Calculated properties

| Compound | Space group | System | Theory | Remark | Result |
|---|---|---|---|---|---|
| silicon (Si) | - | H interstitial, charge 0, spin 1/2, about D3d symmetry, nucleus: Si with 1 H at 1.62 Å and 3 Si at 2.32 Å, with the most spin, mean of 2 alike | PBEsol on HSE06 geometries | this charge is never the stable one; probably depends on the cell's size | Voronoi spin population of the atom 0.115 electrons |
| 4H-SiC | P63mc | F on C's site, 4H polytype, charge +2, spin 1/2, on the quasi-cubic site of C, about Cs symmetry, nucleus: Si with 3 C at 1.82 to 1.85 Å and 1 F at 1.87 Å, 3.52 Å from the atom with the most spin | PBEsol on HSE06 geometries | this charge is never the stable one | Voronoi spin population of the atom 0.043 electrons |
| beta-silicon nitride | - | Ti interstitial, charge 0, spin 1, about Ci symmetry, nucleus: Si with 4 N at 1.74 to 1.76 Å, 2.71 Å from the atom with the most spin, mean of 2 alike | HSE06 hybrid DFT | this charge is never the stable one | Voronoi spin population of the atom -0.017 electrons; l = 0 projected spin population in the atom's PAW sphere -0.003 electrons; p-orbital spin population in the atom's PAW sphere -0.006 electrons; d contribution to the site's PAW-sphere spin magnetisation -0.003 electrons |
| monoclinic HfO2 | P21/c | W on Hf's site, charge -1, spin 3/2, about C1 symmetry, nucleus: Hf with 7 O at 2.05 to 2.26 Å, 3.37 Å from the atom with the most spin | HSE06 hybrid DFT | - | Voronoi spin population of the atom 0.005 electrons; d contribution to the site's PAW-sphere spin magnetisation 0.005 electrons |